{"compound": "brownmillerite Sr2In2O5", "space_group": "Ima2", "system": "holes", "method": "r2SCAN + spin-orbit coupling", "thermoelectric power (TEP) at 300 K with doping of 1e+18 per cubic centimetre [uV/K]": 537, "thermoelectric power (TEP) at 300 K with doping of 1e+19 per cubic centimetre [uV/K]": 338, "thermoelectric power (TEP) at 300 K with doping of 1e+20 per cubic centimetre [uV/K]": 143, "thermoelectric power (TEP) at 300 K with doping of 1e+21 per cubic centimetre [uV/K]": 19}
{"compound": "double perovskite Sr2InNbO6", "space_group": "P21/c, No. 14", "system": "electrons", "method": "r2SCAN + spin-orbit coupling", "thermoelectric power (TEP) at 300 K with doping of 1e+18 per cubic centimetre [uV/K]": -589, "thermoelectric power (TEP) at 300 K with doping of 1e+19 per cubic centimetre [uV/K]": -394, "thermoelectric power (TEP) at 300 K with doping of 1e+20 per cubic centimetre [uV/K]": -227, "thermoelectric power (TEP) at 300 K with doping of 1e+21 per cubic centimetre [uV/K]": -126}